{"compound": "K5AgPb3I12", "space_group": "Pm", "method": "HSEsol", "ΔHf [eV/atom]": -1.09}
{"compound": "NiGe2O6", "space_group": "P42/mnm", "method": "DFT-HSE06", "calculated E_gap [eV]": 1.61}
{"compound": "Rh5CuIn6", "space_group": "Pmmn", "system": "(001) surface", "method": "r2SCAN+rVV10", "work function φ [eV]": 4.65}
{"compound": "CdSc4Hf(AsO4)6", "space_group": "Cm", "system": "neutral O vacancy, O-rich", "method": "DFT-r2SCAN", "E_form [eV]": 2.34}